When tetragonal WSi2 is calculated with LAK (remark: not checked against measurements), the Fermi surface area (both spin channels included) is 5.69 Å⁻², the average Fermi velocity is 8.03 ×10⁵ m/s and the DOS at EF is 0.0595 states/(eV atom).